orthorhombic LaMnAsTe in #59 by the RPA on the spins' coupling (on r2SCAN+U's orbitals) -> RPA energy difference ΔE = E(AFM) − E(FM) -248 meV per magnetic atom
trigonal FeMoCl6 in #162 by the RPA on the spins' coupling (on r2SCAN+U's orbitals) -> RPA energy difference ΔE = E(AFM) − E(FM) -128 meV per magnetic atom
orthorhombic (H3O)Fe2O(AsF6)4F in #26 by the RPA on the spins' coupling (on r2SCAN+U's orbitals) -> RPA energy difference ΔE = E(AFM) − E(FM) -202 meV per magnetic atom
V2SiO4 in Fd-3m by the RPA on the spins' coupling (on r2SCAN+U's orbitals) -> RPA energy difference ΔE = E(AFM) − E(FM) -315 meV per magnetic atom
hohmannite (Fe2O(SO4)2·8H2O) by the RPA on the spins' coupling (on r2SCAN+U's orbitals) -> RPA energy difference ΔE = E(AFM) − E(FM) -117 meV per magnetic atom, single-anion-mediated magnetic coupling from the RPA -58.7 meV
orthorhombic LaFeO3 in Pnma by the RPA on the spins' coupling (on r2SCAN+U's orbitals) -> RPA energy difference ΔE = E(AFM) − E(FM) -205 meV per magnetic atom, single-anion-mediated magnetic coupling from the RPA -34.2 meV
rhombohedral BiTiOsO6 in #146 by the RPA on the spins' coupling (on r2SCAN+U's orbitals) -> RPA energy difference ΔE = E(AFM) − E(FM) -94 meV per magnetic atom
trigonal MnCr2O8 in #147 by the RPA on the spins' coupling (on r2SCAN+U's orbitals) (remark: too small to rank the orders) -> RPA energy difference ΔE = E(AFM) − E(FM) 0.0 meV per magnetic atom
orthorhombic CsFeO2 in #19 by the RPA on the spins' coupling (on r2SCAN+U's orbitals) -> RPA energy difference ΔE = E(AFM) − E(FM) -344 meV per magnetic atom, single-anion-mediated magnetic coupling from the RPA -85.9 meV
monoclinic MgVO2 in #12 by the RPA on the spins' coupling (on r2SCAN+U's orbitals) -> RPA energy difference ΔE = E(AFM) − E(FM) -394 meV per magnetic atom
spinel manganous ferrite in #227 by the RPA on the spins' coupling (on r2SCAN+U's orbitals) -> RPA energy difference ΔE = E(AFM) − E(FM) -161 meV per magnetic atom, single-anion-mediated magnetic coupling from the RPA -20.2 meV
cubic Cs7Co7O16 in #215 by the RPA on the spins' coupling (on r2SCAN+U's orbitals) -> RPA energy difference ΔE = E(AFM) − E(FM) -344 meV per magnetic atom, single-anion-mediated magnetic coupling from the RPA -100.4 meV
tetragonal SrLaFe2HO5 in #123 by the RPA on the spins' coupling (on r2SCAN+U's orbitals) -> RPA energy difference ΔE = E(AFM) − E(FM) -315 meV per magnetic atom
NaBiTc2O6 in Pmn21 by the RPA on the spins' coupling (on r2SCAN+U's orbitals) -> RPA energy difference ΔE = E(AFM) − E(FM) -222 meV per magnetic atom, single-anion-mediated magnetic coupling from the RPA -37.0 meV
CoF3 in Pnma by the RPA on the spins' coupling (on r2SCAN+U's orbitals) -> RPA energy difference ΔE = E(AFM) − E(FM) -109 meV per magnetic atom, single-anion-mediated magnetic coupling from the RPA -18.2 meV
tetragonal NaCu2ScF8 in #97 by the RPA on the spins' coupling (on r2SCAN+U's orbitals) (remark: too small to rank the orders) -> RPA energy difference ΔE = E(AFM) − E(FM) 1 meV per magnetic atom
orthorhombic LiYVO4 in #26 by the RPA on the spins' coupling (on r2SCAN+U's orbitals) -> RPA energy difference ΔE = E(AFM) − E(FM) -13 meV per magnetic atom
orthorhombic Mn2SiTe4 in #49 by the RPA on the spins' coupling (on r2SCAN+U's orbitals) -> RPA energy difference ΔE = E(AFM) − E(FM) -230 meV per magnetic atom
Fe2O2(OH)2·H2O in P21 by the RPA on the spins' coupling (on r2SCAN+U's orbitals) -> RPA energy difference ΔE = E(AFM) − E(FM) -155 meV per magnetic atom
rhombohedral AlMoO3 in #148 by the RPA on the spins' coupling (on r2SCAN+U's orbitals) -> RPA energy difference ΔE = E(AFM) − E(FM) -742 meV per magnetic atom
triclinic Ni7Fe22O40 in #2 by the RPA on the spins' coupling (on r2SCAN+U's orbitals) -> RPA energy difference ΔE = E(AFM) − E(FM) -185 meV per magnetic atom
Cu(C10H10N4)(NO3)2 in P-1 by the RPA on the spins' coupling (on r2SCAN+U's orbitals) (remark: too small to rank the orders) -> RPA energy difference ΔE = E(AFM) − E(FM) 0.0 meV per magnetic atom
triclinic BaFe2O3(OH)2·9H2O in #2 by the RPA on the spins' coupling (on r2SCAN+U's orbitals) -> RPA energy difference ΔE = E(AFM) − E(FM) -252 meV per magnetic atom
monoclinic Cs2NiFeO4 in #5 by the RPA on the spins' coupling (on r2SCAN+U's orbitals) -> RPA energy difference ΔE = E(AFM) − E(FM) -353 meV per magnetic atom
Li6Mn2ON2S in P4mm by the RPA on the spins' coupling (on r2SCAN+U's orbitals) -> RPA energy difference ΔE = E(AFM) − E(FM) -914 meV per magnetic atom
monoclinic manganese(II) metavanadate by the RPA on the spins' coupling (on r2SCAN+U's orbitals) (remark: too small to rank the orders) -> RPA energy difference ΔE = E(AFM) − E(FM) 0.0 meV per magnetic atom
LuCr2Mo5O12 in R3 by the RPA on the spins' coupling (on r2SCAN+U's orbitals) -> RPA energy difference ΔE = E(AFM) − E(FM) -283 meV per magnetic atom
Sc2VTe4 in Cm by the RPA on the spins' coupling (on r2SCAN+U's orbitals) -> RPA energy difference ΔE = E(AFM) − E(FM) -11 meV per magnetic atom
CrO in P42/mmc by the RPA on the spins' coupling (on r2SCAN+U's orbitals) -> RPA energy difference ΔE = E(AFM) − E(FM) -289 meV per magnetic atom
4H-barium manganese trioxide by the RPA on the spins' coupling (on r2SCAN+U's orbitals) -> RPA energy difference ΔE = E(AFM) − E(FM) -99 meV per magnetic atom
KBiTc2O6 in Pmn21 by the RPA on the spins' coupling (on r2SCAN+U's orbitals) -> RPA energy difference ΔE = E(AFM) − E(FM) -314 meV per magnetic atom
rhombohedral MnSiO3 (manganese(II) metasilicate) in #148 by the RPA on the spins' coupling (on r2SCAN+U's orbitals) -> RPA energy difference ΔE = E(AFM) − E(FM) -65 meV per magnetic atom